Simulation summary

Q: What does HSE12 give for a (100) surface slab of Ag2 Pd5 Sc1 (about 8 Å thick ({110} on the underlying tetragonal axes), with Zn for the outermost Ag)?
A: The workfunction is 4.31 eV.

Q: What does DFT-PBEsol give for the (110) Heusler TiNi2Ga surface (4.1 Å film)?
A: The workfunction is 4.39 eV.